When rhombohedral KClF6 (R-3, No. 148) ([11-20] axis strained uniaxially by +0.75%) is calculated with SevenNet-l3i5 (machine-learned potential), the volume is 15.0 Å³ per atom.

We ran HSEsol on orthorhombic Rh3Pd3Zn3InGa2 (Cmm2, No. 35) (4 GPa) and found that its calculated band gap is 0.00 eV.

We ran DFT (LDA) on orthorhombic NbIr (Cmmm, No. 65) and found that its density of states within about 0.2 eV of the Fermi level is 0.785 states/eV per atom and its mean Fermi velocity is 4.428 10⁵ m/s.

We ran BEEF-vdW on monoclinic LaIn2BiTe4 (P2/m, No. 10) (+3.6% (001) biaxial strain, out-of-plane dimension fixed) and found that its calculated band gap is 0.18 eV.

We ran r2SCAN+rVV10 on rhombohedral FeAuF6 (R-3, No. 148) and found that its mean electron mass is 2.43 electron masses.

We ran DSH on monoclinic strontium metaphosphate (C2/m, No. 12) and found that its calculated smallest direct gap is 8.676 eV.

When rhombohedral NaGeCl3 (R3c, No. 161) (+1.5% isotropic strain within the (0001) plane) is calculated with DFT-PBEsol (remark: without LO-TO splitting), the top optical phonon is 291 cm⁻¹.

When orthorhombic zinc metatitanate (Cmc21, No. 36) is calculated with DFT-r2SCAN, the lowest optical phonon at the zone centre (negative if imaginary) is 48.47 cm⁻¹, the mean lattice thermal conductivity at 300 K is 3.200 W/(m K) and the mean lattice thermal conductivity at 300 K with a single isotope of each element is 3.212 W/(m K).

When La2Co4ZnGe3 (P-4m2) is calculated with DFT-HSE06, the density of states within about 0.2 eV of the Fermi level is 0.609 states/eV per atom.

When tetragonal InGaAl2N4 (I-42m, No. 121) (+1.2% isotropic strain within the (001) plane) is calculated with mBEEF, the volume is 11.9 Å³ per atom.

When orthorhombic NiCd (Pnma, No. 62) is calculated with DFT-PBEsol, the density of states within about 0.2 eV of the Fermi level is 0.622 states/eV per atom.

We ran PET-OMAD-S (machine-learned potential) on monoclinic MgPbSn2S3Se (Pm, No. 6) and found that its shear modulus (Hill average) is 20.73 GPa, its Young's modulus (Hill average) is 52.88 GPa, its Poisson's ratio (Hill average) is 0.276, its longitudinal speed of sound in a polycrystal is 3.438 km/s, its transverse speed of sound in a polycrystal is 1.914 km/s and its elastic Debye temperature is 221.1 K.